DFT results

CdZnTe2 in I-42d, no. 122, tellurium-on-cadmium antisite
functional: r2SCAN+rVV10 with HSE06 band edges
transition level above valence band (+2/+1): 0.08 eV
transition level below conduction band (+2/+1): 1.80 eV
transition level above valence band (+1/0): 0.46 eV
transition level below conduction band (+1/0): 1.42 eV
transition level above valence band (0/-1): 1.34 eV
transition level below conduction band (0/-1): 0.53 eV